* a-InGaZnO₄, O atom (bonded to 2 In and 1 Ga; 3.25 Å from the defect) at an O vacancy holding two H (charge +2; as one H on metal and a hydroxyl; the missing O was bonded to 2 In and 1 Zn; nearest metals In at 2.0 Å, In at 2.3 Å, Zn at 2.7 Å, Ga at 3.4 Å and Ga at 3.6 Å): LAK on r2SCAN geometries (remark: such values missed their lab check; a learned potential made the glass; the structure isn't a minimum in HSE06) C_Q(¹⁷O) 4.15 MHz
* amorphous In-Ga-Zn oxide (In:Ga:Zn = 2:1:1), O atom (bonded to 2 In, 1 Ga and 1 Zn; 3.39 Å from the defect) at interstitial H (charge +1; as a hydroxyl; nearest metals Zn at 2.5 Å, In at 2.5 Å, In at 2.6 Å, Ga at 2.7 Å and In at 3.1 Å): LAK on r2SCAN geometries (remark: such values missed their lab check; a learned potential made the glass) C_Q(¹⁷O) 3.04 MHz